DFT results

At the HSE06 level, BiNaRb₂ (Cmcm) shows a theoretical Eg of 0.36 eV.
At the HSE06 level, Na_Li in KLi₂LuSb₂ (P3̄m1) (1 in 18) shows a substitution energy of 0.57 eV.
At the PBEsol level, the Co₅GeMn₆ (010) surface (Cmmm) (18.1 Å film) shows a theoretical Eg of 0.00 eV.
When AgInSe2 (I-42d) is measured, the formation enthalpy is -241.8 kJ/mol. According to PBEsol, orthorhombic AgInSe₂ has an E_f of -0.37 eV per atom.
At the N12 level, V_Br[0] (14-fold site) in ordered Cs₀.₆Li₀.₄Br (Imm2) (30-atom cell) (remark: doubtful) shows a total magnetization of the cell of 0.329 μB and a maximum local spin moment of 0.009 μB.
According to r2SCAN, BiS₂Sc₄Te (Pmmm) has an electronic density of states near the Fermi level (within about 0.4 eV) of 0.612 states/eV per atom.
According to HISS, the (11-20) surface of SrAu6Ge (R-3m) (10.3 Å film) (remark: doubtful: it includes the strain energy of another functional's geometry) has an E_surf of 0.80 J m-2.
At the r2SCAN level, Ga_Al[0] (site 2 of 3) in Al₄Ba₂GaSi₃ (P4̄m2) (30-atom cell) shows a mean radial shift ⟨Δr⟩ of the defect's first neighbours (negative if inward) of 0.026 angstrom and a largest displacement of a host atom of 0.031 angstrom.
At the r2SCAN level, Ge₂NiZr₂ (C2/m) shows an electronic density of states near the Fermi level (within about 0.4 eV) of 0.486 states/eV per atom.
According to PBEsol, a slab model of the (100) surface of Hg₅Mn₂ (about 10 Å thick) has a cell length a of 2.921 angstrom, a lattice parameter b of 9.695 angstrom, a mean nearest-neighbour distance of 2.808 angstrom and a vertical height h between the lowest and highest atoms of 9.146 angstrom.
At the PBEsol level, orthorhombic PdTi martensite shows an electronic density of states near the Fermi level (within about 0.4 eV) of 1.174 states/eV per atom.
At the WC level, CdRh₁₁Ta₄ (Ama2) (far pair) shows an electronic density of states near the Fermi level (within about 0.4 eV) of 0.589 states/eV per atom.
At the rigid-ion Morse (force field) level, Ge2SnSiO8 (Imm2) shows a modulus of rigidity (Hill average) of 74.98 GPa, an E_Hill of 205.4 GPa, a highest Gamma-point phonon wavenumber of the calculated cell of 997.6 1/cm, a ΔE_mix vs. I41md GeSiO₄ and I41md GeSnO₄ of 24.26 meV per atom, a polycrystalline Poisson's ratio ν (Hill average) of 0.370 and a longitudinal wave velocity of the polycrystalline aggregate of 7.807 km/s.
According to HSE06, a slab model of the (110) surface of InPtZn (about 11 Å thick, with Al for the outermost In) (remark: doubtful: the k-mesh, or the interpolation on it, may be too coarse) has a work function φ of 4.29 eV.
At the PBEsol level, the (100) surface of NaAg2AsO4 (I-42m) (9.9 Å film) shows an EA of 4.96 eV.
At the r2SCAN+rVV10 level, the (010) surface of VPd5 (Cmmm) (17.1 Å film) shows a magnetization M of 0.21 μB per atom.